Simulation summary

r²SCAN gives a carbon-for-nitrogen substitution (C(N)) (site 4 of 7) in Hf₄N₇TiZr₂ [R3m] (4.76% C substitution) a density of states N(E) averaged over approximately E_F ± 0.4 eV of 0.309 states/eV per atom.
r²SCAN gives an indium-for-gold substitution (In(Au)) (site 1 of 3) in AlAu₃Y₄ [Pmm2] (1-in-12 replacement) a lattice constant a of 3.796 Å, a cell length b of 4.572 Å, a c of 11.21 Å, an avg. dopant–NN distance (9 neighbors) of 3.132 Å and a change in average atomic volume of 0.942 %.
GGA-PBEsol gives Cu substituting for Ag (5-fold site) in Ag6SiSO8 [I41/amd] (1 in 12) a substitutional energy of -0.38 eV.
GGA-PBEsol gives the (110) surface of Ti2FePt [P4/mmm] (10.1 Å film) a density of states N(E) averaged over approximately E_F ± 0.2 eV of 0.933 states/eV per atom.
HSE gives a (100)-oriented AuCs₃Ge₄ surface [Pmmn] (d_slab = 7.1 Å) a computed smallest direct gap of 1.147 eV.
DFT-LDA predicts that an indium-for-tin substitution (In(Sn)) (site 1 of 3) in ordered Si₀.₅Ge₀.₁₂₅Sn₀.₃₇₅ [P3m1] (16.7% In substitution) has a density of states N(E) averaged over approximately E_F ± 0.4 eV of 0.155 states/eV per atom.
HSE predicts that FLi₂O₂Rh [P-3m1] has a computed maximum gap around the Fermi energy of 3.694 eV and a computed HOMO-LUMO gap of 3.694 eV.
optB88-vdW predicts that Al substituting for Ge (next to 4 Mo and 2 Ni) in Ni2MoGe3 [Pmc21] (1 in 12) has a density of states N(E) averaged over approximately E_F ± 0.4 eV of 0.349 states/eV per atom.
MACE-MPA-0 (machine-learned potential) predicts that a neutral vacancy on the cadmium sublattice (V(Cd)) (site 2 of 3) in ordered CdSe₀.₆Te₀.₄ [I-4m2] (30-atom supercell, elemental reference states) has a formation energy E_f of 2.07 eV.
GGA-PBEsol predicts that Ca₃InNa₃P₄ [P6₃mc] has a computed maximum gap around the Fermi energy of 0.900 eV and a computed HOMO-LUMO gap of 0.900 eV.
HSE06+D3(BJ) gives a nanosheet of CaPS₃ [C2/m] (2 ML) an IP of 7.59 eV.
GGA-PBEsol predicts that the (10-10) surface of Ta2VFe3 [P63/mmc] (8.4 Å film) has a work function φ of 4.41 eV.